When the Hg4ZnSe2Te3 (11-20) surface (space group R3m) (4.4 Å thick) is calculated with PBEsol, the surface energy is 0.1 J/m2.

When the La3Pd3Ge (010) surface (space group Imm2) (6.5 Å thick) is calculated with SevenNet-l3i5 (machine-learned potential), the surface energy is 0.8 J/m2.

We ran HISS on the CdSnZnO3 (010) surface (space group P21/m) (4.4 Å thick) (remark: doubtful: it includes the strain energy of another functional's geometry) and found that its surface energy is 0.5 J/m2.

We ran HSE06 on the (101) surface of Ti5AlPb2 (space group I4/mcm) (6.9 Å film) (remark: doubtful: it includes the strain energy of another functional's geometry) and found that its surface energy is 1.6 J/m2.

When the PbSnSe2 (100) surface (space group Cmmm) (10.6 Å thick) is calculated with r2SCAN+rVV10 (remark: doubtful), the surface energy is 0.5 J/m2.

We ran r²SCAN on the Co2AgAl3 (110) surface (space group P4/mmm) (6.0 Å thick) (remark: doubtful: it includes the strain energy of another functional's geometry) and found that its surface energy is 1.9 J/m2.

When the (11-20) surface of YbHgSn (space group P63mc) (9.6 Å film) is calculated with r²SCAN (remark: doubtful: it includes the strain energy of another functional's geometry), the surface energy is 0.9 J/m2.

We ran LDA on the ordered Ta0.5Nb0.5P (010) surface (space group Pc) (4.7 Å thick) (remark: doubtful: it includes the strain energy of another functional's geometry) and found that its surface energy is 2.5 J/m2.

We ran HSE06 on the (10-10) surface of MgLaCu2 (space group P63/mmc) (4.0 Å film) (remark: doubtful: it includes the strain energy of another functional's geometry) and found that its surface energy is 1.2 J/m2.

We ran SCAN+rVV10 on the (010) surface of Cs2BaCd2O4 (space group C2/m) (7.9 Å film) (remark: doubtful: it includes the strain energy of another functional's geometry) and found that its surface energy is 0.6 J/m2.

We ran PBEsol on the Ti5TaCo6 (010) surface (space group Cmmm) (18.8 Å thick) and found that its surface energy is 2.0 J/m2.

We ran BEEF-vdW on the Sr6Rh2Ag (11-20) surface (space group P-31m) (14.7 Å thick) (remark: doubtful: it includes the strain energy of another functional's geometry) and found that its surface energy is 0.6 J/m2.